Q: What does r²SCAN+rVV10 give for BaPr2Cu2 [Cmmm]?
A: The mass density is 5.94 g/cc, the E_hull (compound itself excluded from the hull) is 94 meV/atom and the density of states at the Fermi level is 1.00 per eV per atom.

Task: estimate the r2SCAN result for Nb5TcNi2B6 [Amm2].
Answer: mass density 8.08 g/cc, E_hull (compound itself excluded from the hull) 27 meV/atom, atomisation energy per atom 6.75 eV per atom and density of states at the Fermi level 0.37 per eV per atom

Q: What does r2SCAN give for ordered CdTe0.8S0.2 [R3m]?
A: The mass density is 5.54 g/cc, the E_hull (compound itself excluded from the hull) is 33 meV/atom and the atomisation energy per atom is 2.32 eV per atom.

Task: estimate the r2SCAN result for Cs2W6Br3Cl11 [R3].
Answer: mass density 4.91 g/cc, E_hull (compound itself excluded from the hull) 21 meV/atom and atomisation energy per atom 4.18 eV per atom

Q: What does r2SCAN give for B2O6VZr [R-3]?
A: The mass density is 4.26 g/cc, the E_hull (compound itself excluded from the hull) is 40 meV/atom and the atomisation energy per atom is 6.84 eV per atom.

Task: estimate the PBEsol result for B9C2N9 [R3m].
Answer: mass density 3.52 g/cc

Task: estimate the r2SCAN result for Ni2ZnIn [Fm-3m].
Answer: mass density 9.23 g/cc, E_hull (compound itself excluded from the hull) 84 meV/atom, atomisation energy per atom 3.43 eV per atom and density of states at the Fermi level 0.51 per eV per atom

Task: estimate the r²SCAN+rVV10 result for KGeNbO5 [Pnma].
Answer: mass density 4.40 g/cc, E_hull (compound itself excluded from the hull) 77 meV/atom and atomisation energy per atom 5.66 eV per atom